Relaxed structures from a DFT study of interstitial B at the metastable form of the coincidence interface of Si-terminated NiSi2(111) with N-terminated TiN(111)

They can include metastable forms and reference structures, such as a clean host or a free molecule. Learned potentials proposed many of the starting structures, and made any amorphous part.

A periodic cell (BN48Ni36Si72Ti36), relaxed in r2SCAN with the first 45 atoms held:
193
Lattice="9.52 3.2978 0 -7.616 6.5957 0 -0.0978 -0.2688 24.8727" pbc="T T T"
Ti 0.23 1.734 19.207
Ti 2.212 3.739 19.192
Ti -0.53 4.455 19.18
Ti 3.134 1.023 19.334
Ti -2.58 2.3 19.33
Ti -3.425 4.989 19.309
Ti -6.394 5.539 19.324
Ti 4.136 5.991 19.331
Ti 1.374 6.605 19.339
Ti 7.956 2.834 19.395
Ti 5.018 3.283 19.395
Ti -1.523 7.114 19.366
N 4.733 1.567 20.428
N 1.815 2.122 20.371
N -0.968 2.896 20.363
N 6.617 3.94 20.432
N 1.079 4.915 20.362
N 0.097 7.712 20.428
N 0.018 0.171 20.532
N 3.673 4.339 20.528
N -1.768 5.422 20.497
N -3.869 3.402 20.581
N -4.79 5.954 20.581
N 2.978 7.175 20.591
Si -5.063 4.414 21.464
Si 0.92 1.249 21.676
Si -1.271 4.122 21.666
Si 2.285 4.577 21.665
Si 6.45 4.294 22.107
Si 0.495 7.688 22.103
Si -3.096 7.839 22.106
Ni -3.22 3.271 22.644
Ni -4.995 6.576 22.648
Ni 2.54 6.683 22.647
Ni 0.652 3.313 22.863
Ni 8.339 3.252 22.881
Ni 4.474 3.402 22.885
Ni -1.339 6.583 22.905
Si -1.232 2.18 23.397
Si 2.574 2.246 23.407
Si 0.606 5.511 23.41
Si 6.363 2.216 23.459
Si -3.17 5.428 23.485
Si 4.391 5.565 23.486
Si 2.633 8.836 23.491
Si -3.107 3.549 0.074
Si -4.942 6.831 0.076
Si 2.647 6.899 0.077
Si 0.739 3.562 0.199
Si 4.516 3.604 0.214
Si 8.411 3.561 0.213
Si -1.194 6.809 0.23
Ni 2.653 2.409 0.92
Ni -1.207 2.471 0.919
Ni 6.451 2.461 0.921
Ni 0.769 5.79 0.933
Ni -3.098 5.708 0.985
Ni 4.518 5.795 0.976
Ni 2.691 9.053 0.985
Si 0.725 1.367 1.68
Si 2.634 4.633 1.677
Si -1.154 4.655 1.684
Si 6.429 4.667 1.689
Si -3.068 7.927 1.696
Si 0.754 7.969 1.704
Si -4.979 4.647 1.771
Si -1.195 2.439 3.243
Si 2.636 2.414 3.241
Si 6.441 2.437 3.256
Si -3.101 5.715 3.286
Si 4.524 5.746 3.275
Si 0.734 5.75 3.253
Si 2.652 9.025 3.285
Ni 0.71 1.344 4.002
Ni -1.167 4.638 4.008
Ni 2.62 4.603 3.992
Ni 6.431 4.633 4.016
Ni -3.077 7.918 4.029
Ni 0.731 7.946 4.045
Ni -4.99 4.617 4.118
Si -3.066 3.523 4.823
Si 0.718 3.522 4.805
Si 4.534 3.527 4.785
Si 8.336 3.546 4.814
Si -5.004 6.836 4.804
Si -1.171 6.827 4.803
Si 2.615 6.793 4.819
Si 2.613 4.577 6.332
Si 0.702 1.312 6.358
Si -5.006 4.592 6.427
Si -1.182 4.615 6.356
Si 6.436 4.615 6.358
Si -3.081 7.904 6.363
Si 0.722 7.915 6.384
Ni -3.059 3.505 7.131
Ni 0.703 3.501 7.112
Ni 4.533 3.511 7.08
Ni 8.322 3.536 7.121
Ni 2.6 6.729 7.121
Ni -5.013 6.812 7.099
Ni -1.176 6.808 7.105
Si 2.641 2.425 7.873
Si 6.439 2.411 7.916
Si -3.089 5.728 7.871
Si 4.556 5.684 7.89
Si 2.596 8.973 7.898
Si 0.656 5.678 7.954
Si -1.173 2.392 8.05
Si -3.04 3.546 9.512
Si 0.721 3.474 9.489
Si 4.6 3.521 9.5
Si 2.524 6.601 9.473
Si -1.218 6.804 9.547
Si -5.034 6.928 9.503
Si 8.299 3.512 9.605
Ni 2.74 2.565 10.117
Ni -3.174 5.814 10.105
Ni 0.696 1.269 10.209
Ni 6.439 2.379 10.151
Ni 4.532 5.656 10.178
Ni 2.48 8.741 10.157
Ni 0.604 5.616 10.254
Ni -1.307 2.515 10.385
B 2.538 4.596 10.404
Si -4.982 4.597 10.532
Si -3.041 8.021 11.188
Si 6.502 4.369 11.319
Si -1.451 4.892 11.319
Si 0.472 7.789 11.26
Si 0.261 1.744 12.249
Si 2.203 4.041 12.28
Si -6.309 5.562 12.291
Si 4.227 6.114 12.318
N 4.702 1.621 12.959
N 1.804 2.415 12.999
N -1.816 5.377 12.999
N 0.133 7.725 13.011
N 0.156 0.116 13.1
N 6.633 3.942 13.059
N 3.704 4.555 13.124
N 2.998 7.224 13.103
N -0.856 2.667 13.236
N 1.062 4.935 13.245
N -4.887 6.053 13.211
N -3.911 3.264 13.258
Ti 6.338 2.176 14.139
Ti -0.291 6.068 14.145
Ti -3.182 6.574 14.114
Ti -2.239 3.804 14.197
Ti -1.348 1.072 14.331
Ti 3.559 2.716 14.287
Ti 5.419 4.884 14.383
Ti 1.539 8.281 14.362
Ti 1.64 0.614 14.479
Ti 0.599 3.361 14.452
Ti -5.021 4.447 14.489
Ti 2.516 5.59 14.504
N -1.568 7.151 15.439
N 3.248 1.104 15.54
N 5.087 3.262 15.542
N -0.647 4.442 15.53
N -3.432 4.964 15.539
N 0.308 1.665 15.598
N -2.549 2.196 15.563
N 7.909 2.754 15.551
N 2.259 3.86 15.589
N -6.35 5.543 15.624
N 4.133 6.061 15.647
N 1.247 6.659 15.579
Ti -1.9 5.514 16.729
Ti 0.012 0.025 16.833
Ti 4.777 1.642 16.775
Ti 1.94 2.216 16.81
Ti -0.959 2.744 16.791
Ti -3.815 3.297 16.832
Ti 6.647 3.837 16.827
Ti 3.826 4.415 16.837
Ti 0.96 5.003 16.801
Ti -4.706 6.064 16.816
Ti 0.033 7.726 16.808
Ti 2.87 7.214 16.87
N 1.586 0.555 18.035
N 3.535 2.703 18.048
N 0.639 3.316 17.965
N -2.214 3.893 18.014
N 2.569 5.513 18.038
N -0.286 6.109 18.038
N -1.327 1.119 18.055
N 6.351 2.205 18.112
N -5.057 4.423 18.083
N 5.396 4.934 18.087
N -3.128 6.605 18.063
N 1.574 8.286 18.091

A periodic cell (BN48Ni36Si72Ti36), relaxed in r2SCAN with the first 45 atoms held:
193
Lattice="9.52 3.2978 0 -7.616 6.5957 0 -0.0978 -0.2688 24.8727" pbc="T T T"
Ti 0.23 1.734 19.207
Ti 2.212 3.739 19.192
Ti -0.53 4.455 19.18
Ti 3.134 1.023 19.334
Ti -2.58 2.3 19.33
Ti -3.425 4.989 19.309
Ti -6.394 5.539 19.324
Ti 4.136 5.991 19.331
Ti 1.374 6.605 19.339
Ti 7.956 2.834 19.395
Ti 5.018 3.283 19.395
Ti -1.523 7.114 19.366
N 4.733 1.567 20.428
N 1.815 2.122 20.371
N -0.968 2.896 20.363
N 6.617 3.94 20.432
N 1.079 4.915 20.362
N 0.097 7.712 20.428
N 0.018 0.171 20.532
N 3.673 4.339 20.528
N -1.768 5.422 20.497
N -3.869 3.402 20.581
N -4.79 5.954 20.581
N 2.978 7.175 20.591
Si -5.063 4.414 21.464
Si 0.92 1.249 21.676
Si -1.271 4.122 21.666
Si 2.285 4.577 21.665
Si 6.45 4.294 22.107
Si 0.495 7.688 22.103
Si -3.096 7.839 22.106
Ni -3.22 3.271 22.644
Ni -4.995 6.576 22.648
Ni 2.54 6.683 22.647
Ni 0.652 3.313 22.863
Ni 8.339 3.252 22.881
Ni 4.474 3.402 22.885
Ni -1.339 6.583 22.905
Si -1.232 2.18 23.397
Si 2.574 2.246 23.407
Si 0.606 5.511 23.41
Si 6.363 2.216 23.459
Si -3.17 5.428 23.485
Si 4.391 5.565 23.486
Si 2.633 8.836 23.491
Si -3.09 3.558 0.071
Si -4.925 6.841 0.076
Si 2.666 6.909 0.076
Si 0.763 3.576 0.197
Si 4.536 3.614 0.213
Si 8.433 3.572 0.211
Si -1.172 6.821 0.228
Ni 2.674 2.424 0.92
Ni -1.182 2.486 0.906
Ni 6.473 2.475 0.918
Ni 0.792 5.804 0.933
Ni -3.074 5.72 0.978
Ni 4.541 5.804 0.969
Ni 2.715 9.066 0.981
Si 0.748 1.381 1.672
Si 2.659 4.648 1.674
Si -1.128 4.668 1.675
Si 6.458 4.683 1.678
Si -3.044 7.941 1.682
Si 0.78 7.985 1.699
Si -4.952 4.657 1.76
Si 2.674 2.442 3.239
Si -1.146 2.469 3.23
Si 6.484 2.466 3.25
Si -3.06 5.734 3.276
Si 0.776 5.776 3.253
Si 4.569 5.763 3.267
Si 2.695 9.047 3.28
Ni 0.751 1.37 3.989
Ni 2.664 4.63 3.991
Ni -1.123 4.664 3.995
Ni 6.488 4.669 3.999
Ni -3.035 7.943 4.005
Ni 0.775 7.977 4.034
Ni -4.946 4.63 4.097
Si 0.763 3.55 4.799
Si -3.015 3.553 4.821
Si 4.592 3.557 4.754
Si 8.383 3.577 4.814
Si 2.658 6.823 4.816
Si -4.959 6.855 4.772
Si -1.125 6.856 4.782
Si 0.759 1.35 6.345
Si -1.108 4.65 6.347
Si 2.682 4.617 6.336
Si 6.516 4.665 6.347
Si -3.028 7.947 6.335
Si -4.944 4.603 6.407
Si 0.778 7.952 6.373
Ni 4.627 3.559 7.027
Ni -4.963 6.821 7.044
Ni 0.773 3.536 7.097
Ni -2.985 3.551 7.133
Ni 8.392 3.575 7.127
Ni -1.117 6.848 7.066
Ni 2.655 6.773 7.117
Si 2.736 2.462 7.835
Si 6.502 2.454 7.912
Si 4.604 5.719 7.9
Si -3.028 5.779 7.856
Si 2.646 8.984 7.885
Si 0.734 5.707 7.982
Si -1.079 2.443 8.068
Si -5.074 6.873 9.383
Si 0.855 3.501 9.509
Si 4.69 3.598 9.471
Si -2.939 3.652 9.506
Si 2.598 6.626 9.527
Si -1.172 6.884 9.467
Si 8.377 3.579 9.591
Ni 2.937 2.414 10.05
Ni -3.13 5.949 10.097
Ni 2.544 8.803 10.149
Ni 0.763 1.343 10.237
Ni 6.524 2.431 10.158
Ni 4.707 5.76 10.162
Ni 0.568 5.683 10.271
Ni -1.252 2.569 10.406
Si -4.899 4.671 10.548
Si -2.928 8.088 11.238
Si 6.537 4.404 11.307
Si -1.469 4.974 11.325
Si 0.497 7.781 11.283
Si 2.617 3.471 11.915
B 1.157 4.918 11.907
Si 0.261 1.723 12.278
Si -6.309 5.55 12.295
Si 4.214 6.068 12.283
N 4.73 1.635 13.01
N 3.7 4.482 13.04
N -1.824 5.396 13.018
N 0.121 7.728 13.034
N 0.147 0.093 13.109
N 1.81 2.319 13.099
N 6.647 3.948 13.051
N 2.993 7.202 13.081
N -0.853 2.671 13.238
N -3.928 3.247 13.248
N -4.886 6.038 13.218
N 0.968 4.987 13.273
Ti -3.208 6.583 14.123
Ti 6.338 2.197 14.151
Ti -2.247 3.805 14.185
Ti -0.367 6.123 14.25
Ti -1.348 1.072 14.345
Ti 3.527 2.733 14.344
Ti 0.603 3.363 14.441
Ti 5.426 4.875 14.369
Ti 2.515 5.551 14.443
Ti 1.537 8.268 14.367
Ti 1.64 0.605 14.481
Ti -5.033 4.42 14.485
N -0.66 4.44 15.539
N -3.443 4.958 15.538
N -1.593 7.169 15.48
N 3.237 1.097 15.561
N 0.307 1.666 15.6
N -2.552 2.196 15.56
N 7.911 2.751 15.557
N 5.083 3.268 15.556
N 2.246 3.862 15.582
N -6.356 5.525 15.624
N 4.119 6.043 15.627
N 1.252 6.646 15.575
Ti -1.916 5.504 16.747
Ti 0.013 0.016 16.835
Ti 4.781 1.631 16.79
Ti 1.933 2.217 16.813
Ti -0.968 2.747 16.792
Ti -3.821 3.284 16.823
Ti 6.644 3.839 16.833
Ti 3.816 4.42 16.831
Ti 0.963 4.996 16.795
Ti -4.719 6.055 16.819
Ti 0.03 7.729 16.821
Ti 2.863 7.204 16.862
N 1.585 0.553 18.037
N 0.635 3.316 17.966
N -2.222 3.888 18.016
N 2.567 5.509 18.038
N -0.288 6.105 18.035
N -1.326 1.12 18.054
N 6.352 2.205 18.118
N 3.531 2.704 18.05
N -5.063 4.415 18.078
N 5.392 4.932 18.087
N -3.135 6.603 18.069
N 1.576 8.282 18.091

A periodic cell (BN48Ni36Si72Ti36), relaxed in r2SCAN with the first 45 atoms held:
193
Lattice="9.52 3.2978 0 -7.616 6.5957 0 -0.0978 -0.2688 24.8727" pbc="T T T"
Ti 0.23 1.734 19.207
Ti 2.212 3.739 19.192
Ti -0.53 4.455 19.18
Ti 3.134 1.023 19.334
Ti -2.58 2.3 19.33
Ti -3.425 4.989 19.309
Ti -6.394 5.539 19.324
Ti 4.136 5.991 19.331
Ti 1.374 6.605 19.339
Ti 7.956 2.834 19.395
Ti 5.018 3.283 19.395
Ti -1.523 7.114 19.366
N 4.733 1.567 20.428
N 1.815 2.122 20.371
N -0.968 2.896 20.363
N 6.617 3.94 20.432
N 1.079 4.915 20.362
N 0.097 7.712 20.428
N 0.018 0.171 20.532
N 3.673 4.339 20.528
N -1.768 5.422 20.497
N -3.869 3.402 20.581
N -4.79 5.954 20.581
N 2.978 7.175 20.591
Si -5.063 4.414 21.464
Si 0.92 1.249 21.676
Si -1.271 4.122 21.666
Si 2.285 4.577 21.665
Si 6.45 4.294 22.107
Si 0.495 7.688 22.103
Si -3.096 7.839 22.106
Ni -3.22 3.271 22.644
Ni -4.995 6.576 22.648
Ni 2.54 6.683 22.647
Ni 0.652 3.313 22.863
Ni 8.339 3.252 22.881
Ni 4.474 3.402 22.885
Ni -1.339 6.583 22.905
Si -1.232 2.18 23.397
Si 2.574 2.246 23.407
Si 0.606 5.511 23.41
Si 6.363 2.216 23.459
Si -3.17 5.428 23.485
Si 4.391 5.565 23.486
Si 2.633 8.836 23.491
Si -3.1 3.583 0.075
Si -4.936 6.869 0.075
Si 2.657 6.938 0.078
Si 0.749 3.607 0.198
Si 4.524 3.65 0.216
Si 8.42 3.602 0.212
Si -1.186 6.852 0.229
Ni -1.194 2.515 0.914
Ni 2.661 2.457 0.921
Ni 6.459 2.507 0.92
Ni 0.779 5.837 0.932
Ni -3.089 5.753 0.981
Ni 4.527 5.844 0.982
Ni 2.702 9.102 0.985
Si 0.736 1.417 1.684
Si -1.142 4.704 1.676
Si 2.643 4.684 1.678
Si 6.441 4.718 1.686
Si -3.06 7.977 1.688
Si 0.767 8.021 1.7
Si -4.968 4.703 1.776
Si -1.172 2.522 3.239
Si 2.649 2.499 3.243
Si 6.457 2.524 3.254
Si -3.084 5.797 3.282
Si 0.753 5.835 3.252
Si 4.54 5.833 3.283
Si 2.671 9.111 3.287
Ni 0.729 1.432 4.009
Ni -1.146 4.725 3.992
Ni 2.636 4.691 3.997
Ni 6.452 4.726 4.011
Ni -3.063 8.005 4.014
Ni 0.751 8.039 4.033
Ni -4.971 4.715 4.125
Si -3.042 3.621 4.816
Si 0.734 3.616 4.813
Si 4.554 3.618 4.773
Si 8.354 3.641 4.819
Si -4.984 6.936 4.819
Si -1.152 6.921 4.779
Si 2.632 6.889 4.816
Si -1.15 4.736 6.339
Si 2.632 4.694 6.347
Si -3.074 8.036 6.349
Si 0.723 1.441 6.375
Si -4.984 4.72 6.435
Si 6.459 4.741 6.354
Si 0.749 8.04 6.374
Ni -3.026 3.639 7.119
Ni 0.715 3.628 7.119
Ni 4.562 3.632 7.053
Ni 8.344 3.66 7.129
Ni -1.154 6.937 7.062
Ni 2.619 6.859 7.11
Ni -4.991 6.958 7.122
Si 6.442 2.543 7.896
Si 2.661 2.596 7.944
Si 4.569 5.804 7.894
Si -3.063 5.868 7.852
Si 2.624 9.081 7.894
Si 0.694 5.8 7.967
Si -1.135 2.531 8.066
Si -1.242 6.981 9.439
Si -2.994 3.74 9.478
Si 4.603 3.68 9.515
Si 2.566 6.731 9.506
Si -5.036 7.109 9.524
Si 0.689 3.644 9.566
Si 8.312 3.668 9.57
Ni 6.45 2.516 10.128
Ni -3.154 6.013 10.085
Ni 2.524 8.907 10.143
Ni 0.68 1.428 10.207
Ni 2.724 2.755 10.199
Ni 0.515 5.821 10.245
Ni 4.671 5.843 10.155
Ni -1.334 2.651 10.413
Si -4.934 4.757 10.518
Si 0.565 7.978 11.055
Si 4.571 1.583 11.188
Si 6.509 4.457 11.323
Si -1.497 4.999 11.296
Si 2.314 3.789 12.148
B 0.622 6.086 12.203
Si 0.252 1.714 12.267
Si -6.294 5.556 12.299
Si 4.241 6.104 12.279
N 0.288 7.45 12.803
N 4.718 1.632 12.968
N 6.649 3.922 13.047
N 1.124 4.966 12.998
N -1.832 5.374 13.021
N 0.142 0.083 13.099
N 1.792 2.33 13.11
N 3.701 4.525 13.054
N 3.029 7.218 13.081
N -0.856 2.66 13.236
N -4.878 6.049 13.224
N -3.909 3.246 13.256
Ti -3.175 6.569 14.094
Ti 6.337 2.163 14.159
Ti -2.238 3.79 14.186
Ti -1.349 1.047 14.335
Ti 3.567 2.704 14.317
Ti -0.346 6.044 14.324
Ti 0.602 3.343 14.44
Ti 5.428 4.864 14.36
Ti 1.537 8.245 14.355
Ti 1.644 0.615 14.478
Ti -5.024 4.431 14.488
Ti 2.548 5.558 14.471
N 5.098 3.249 15.546
N -0.662 4.424 15.546
N -3.44 4.955 15.54
N -1.585 7.143 15.475
N 3.245 1.09 15.552
N 0.304 1.673 15.593
N -2.553 2.181 15.559
N 7.914 2.735 15.55
N 2.256 3.856 15.563
N -6.361 5.525 15.615
N 4.134 6.043 15.632
N 1.26 6.636 15.577
Ti -1.917 5.5 16.744
Ti 0.012 0.015 16.824
Ti 4.781 1.623 16.782
Ti 1.936 2.225 16.808
Ti -0.963 2.754 16.786
Ti -3.828 3.278 16.83
Ti 6.651 3.821 16.819
Ti 3.818 4.411 16.828
Ti 0.965 4.991 16.791
Ti -4.719 6.055 16.825
Ti 2.854 7.192 16.847
Ti 0.036 7.72 16.814
N 1.582 0.556 18.032
N -1.324 1.119 18.049
N 3.538 2.698 18.048
N 0.635 3.315 17.968
N -2.224 3.884 18.017
N 2.57 5.504 18.036
N -0.283 6.102 18.036
N 6.356 2.198 18.114
N -5.067 4.414 18.077
N 5.395 4.925 18.084
N -3.133 6.6 18.069
N 1.576 8.284 18.088

A periodic cell (BN48Ni36Si72Ti36), relaxed in r2SCAN with the first 45 atoms held:
193
Lattice="9.52 3.2978 0 -7.616 6.5957 0 -0.0978 -0.2688 24.8727" pbc="T T T"
Ti 0.23 1.734 19.207
Ti 2.212 3.739 19.192
Ti -0.53 4.455 19.18
Ti 3.134 1.023 19.334
Ti -2.58 2.3 19.33
Ti -3.425 4.989 19.309
Ti -6.394 5.539 19.324
Ti 4.136 5.991 19.331
Ti 1.374 6.605 19.339
Ti 7.956 2.834 19.395
Ti 5.018 3.283 19.395
Ti -1.523 7.114 19.366
N 4.733 1.567 20.428
N 1.815 2.122 20.371
N -0.968 2.896 20.363
N 6.617 3.94 20.432
N 1.079 4.915 20.362
N 0.097 7.712 20.428
N 0.018 0.171 20.532
N 3.673 4.339 20.528
N -1.768 5.422 20.497
N -3.869 3.402 20.581
N -4.79 5.954 20.581
N 2.978 7.175 20.591
Si -5.063 4.414 21.464
Si 0.92 1.249 21.676
Si -1.271 4.122 21.666
Si 2.285 4.577 21.665
Si 6.45 4.294 22.107
Si 0.495 7.688 22.103
Si -3.096 7.839 22.106
Ni -3.22 3.271 22.644
Ni -4.995 6.576 22.648
Ni 2.54 6.683 22.647
Ni 0.652 3.313 22.863
Ni 8.339 3.252 22.881
Ni 4.474 3.402 22.885
Ni -1.339 6.583 22.905
Si -1.232 2.18 23.397
Si 2.574 2.246 23.407
Si 0.606 5.511 23.41
Si 6.363 2.216 23.459
Si -3.17 5.428 23.485
Si 4.391 5.565 23.486
Si 2.633 8.836 23.491
Si -3.074 3.556 0.071
Si -4.912 6.837 0.075
Si 2.679 6.906 0.075
Si 0.781 3.563 0.197
Si 4.553 3.614 0.214
Si 8.447 3.569 0.211
Si -1.152 6.819 0.226
Ni 2.697 2.415 0.927
Ni -1.165 2.479 0.914
Ni 6.49 2.469 0.92
Ni 0.811 5.791 0.921
Ni -3.053 5.721 0.972
Ni 4.558 5.807 0.976
Ni 2.728 9.061 0.981
Si 0.77 1.375 1.678
Si 2.679 4.641 1.673
Si -1.11 4.664 1.672
Si 6.474 4.676 1.682
Si -3.022 7.934 1.697
Si 0.798 7.971 1.692
Si -4.929 4.665 1.758
Si 2.713 2.424 3.246
Si -1.117 2.454 3.236
Si 0.811 5.756 3.239
Si 6.515 2.453 3.254
Si -3.022 5.735 3.27
Si 4.599 5.769 3.273
Si 2.722 9.039 3.28
Ni 0.787 1.356 4.002
Ni 2.701 4.616 3.989
Ni -1.089 4.655 3.987
Ni 6.509 4.655 4.008
Ni -2.992 7.929 4.034
Ni 0.806 7.944 4.022
Ni -4.903 4.654 4.095
Si -2.985 3.549 4.803
Si 0.797 3.539 4.787
Si 4.619 3.541 4.776
Si 8.414 3.546 4.79
Si -1.086 6.837 4.806
Si 2.71 6.818 4.785
Si -4.92 6.86 4.817
Si -1.073 4.638 6.329
Si 2.723 4.595 6.333
Si 6.537 4.629 6.347
Si 0.804 1.323 6.362
Si -4.886 4.641 6.404
Si -2.97 7.931 6.37
Si 0.838 7.916 6.363
Ni -2.95 3.544 7.102
Ni 0.793 3.522 7.083
Ni 4.648 3.53 7.058
Ni 8.423 3.51 7.086
Ni -1.051 6.809 7.119
Ni 2.751 6.773 7.061
Ni -4.901 6.863 7.123
Si -2.994 5.771 7.849
Si -1.076 2.36 7.93
Si 6.532 2.423 7.92
Si 2.745 2.486 7.932
Si 0.859 5.707 7.892
Si 4.664 5.699 7.899
Si 2.714 8.98 7.892
Si -2.862 3.646 9.433
Si 0.683 3.475 9.452
Si 4.713 3.537 9.534
Si 2.745 6.634 9.459
Si -1.04 6.751 9.524
Si 8.415 3.443 9.58
Si -4.863 7.019 9.562
Ni 6.535 2.324 10.149
Ni 0.802 5.643 10.137
Ni -2.994 5.848 10.087
Ni 2.656 8.784 10.135
Ni 0.808 1.285 10.202
Ni -1.277 2.369 10.228
Ni 2.767 2.714 10.191
Ni 4.827 5.707 10.17
B -1.079 4.611 10.348
Si -4.807 4.633 10.55
Si 4.621 1.504 11.208
Si 6.543 4.325 11.275
Si 0.586 7.782 11.251
Si 2.28 3.779 12.135
Si 0.313 1.661 12.234
Si -0.729 4.433 12.244
Si -6.281 5.547 12.276
Si 4.241 6.099 12.271
N 0.925 4.791 12.921
N 4.711 1.625 12.987
N 6.644 3.955 13.032
N 3.648 4.533 13.035
N 0.154 7.711 13.004
N 0.144 0.102 13.102
N 1.805 2.297 13.123
N -0.84 2.791 13.07
N 3 7.211 13.068
N -1.803 5.389 13.194
N -4.881 6.042 13.228
N -3.929 3.256 13.278
Ti 6.363 2.195 14.13
Ti -3.151 6.556 14.119
Ti -1.362 1.097 14.317
Ti 3.556 2.705 14.311
Ti -2.334 3.798 14.331
Ti -0.28 6.161 14.274
Ti 5.395 4.868 14.358
Ti 2.49 5.571 14.417
Ti 1.549 8.299 14.352
Ti 1.646 0.616 14.476
Ti 0.63 3.335 14.499
Ti -5.049 4.436 14.486
N 7.906 2.774 15.535
N 5.083 3.26 15.542
N -1.575 7.166 15.474
N 3.245 1.097 15.556
N 0.287 1.669 15.585
N -2.57 2.183 15.576
N 2.252 3.866 15.561
N -0.641 4.434 15.571
N -3.461 4.968 15.573
N -6.362 5.538 15.627
N 4.091 6.042 15.62
N 1.259 6.661 15.574
Ti 0.007 0.034 16.822
Ti 4.778 1.639 16.791
Ti 1.923 2.225 16.806
Ti -0.966 2.744 16.804
Ti -3.838 3.284 16.83
Ti 6.632 3.851 16.821
Ti 3.796 4.409 16.814
Ti 0.963 4.998 16.8
Ti -1.905 5.506 16.759
Ti -4.719 6.048 16.827
Ti 2.839 7.202 16.849
Ti 0.029 7.731 16.803
N 1.581 0.555 18.036
N 3.533 2.702 18.049
N 0.634 3.318 17.969
N -2.231 3.883 18.019
N 2.565 5.51 18.036
N -0.282 6.114 18.035
N -1.332 1.121 18.055
N 6.351 2.207 18.112
N -5.072 4.415 18.081
N 5.379 4.927 18.086
N -3.133 6.605 18.071
N 1.575 8.292 18.09
